Computed values

At the GGA-PBEsol level, yttrium sesquioxide (P21/m, monoclinic) shows a crystal density of 5.584 g cm⁻³, a nearest-neighbor distance averaged over all atoms of 2.241 Å, an a of 9.033 Å, a lattice parameter b of 3.363 Å, a c lattice constant of 9.218 Å and a cell angle beta (conventional cell) of 106.4 deg. In experiments on Y2O3 (bcc, Ia-3), the density is 5.03 g/cm³. According to rev-vdW-DF2, Ge4SSe3 (Pm) (+3.6% biaxial strain in the (001) plane) has an a of 9.040 Å, a lattice parameter b of 3.978 Å, a c lattice constant of 10.73 Å, a crystal density of 4.816 g cm⁻³, a nearest-neighbor distance averaged over all atoms of 2.544 Å and a shortest Se–neighbor distance in the first coordination shell of 2.571 Å. According to PET-OMat-S (machine-learned potential), PtPdSi2 (Pmn21, orthorhombic) (biaxial ε∥ = -3%, (001) plane) has an E_strain of 20.02 meV/atom and an average in-plane stress (tensile positive) of -6.945 GPa. According to HSE06@PBE, Ga3AlAs4 (Pm, monoclinic) (biaxially strained by +2% in the (001) plane, cell otherwise fixed) has a computed smallest valence-to-conduction band gap at the same k-point of 1.174 eV. When Ga0.75Al0.25As (alloy, F-43m) is measured, the band gap is 1.81 eV (film, 300 K, direct, reflectivity). According to rev-vdW-DF2, Ge2SiC (P3m1, trigonal) has a N(E) within ~0.2 eV of EF of 0.421 states/eV per atom and an average Fermi velocity of 6.135 10⁵ m/s. At the r²SCAN level, PdSi (F-43m) (at 12 GPa) shows a N(E) within ~0.2 eV of EF of 0.388 states/eV per atom and an average Fermi velocity of 10.79 10⁵ m/s. At the MS2 level, BaSrBi6 (P4/mmm, tetragonal) (remark: doubtful: it includes the strain energy of another functional's geometry) shows a formation energy from the elements of -0.5 eV/atom. According to GGA-PBE, Fe3NiB4 (Pm, monoclinic) (biaxial ε∥ = +2.4%, (010) plane) has a magnetic moment of 0.4 μB/atom.